Calculated properties

At the HSE06 on r2SCAN geometries level, a Zn atom (bonded to 4 O; to 5 O without the defect; 2.16 Å from the defect) at an O vacancy (charge +2; the missing O was bonded to 1 Ga and 2 Zn; nearest metals Zn at 2.2 Å, Ga at 2.5 Å, Zn at 2.8 Å, Ga at 3.1 Å and Ga at 3.5 Å) in amorphous InGaZnO4 (a-InGaZnO4) (remark: such values missed their lab check; a learned potential made the glass) shows a C_Q(⁶⁷Zn) of 15.1 MHz.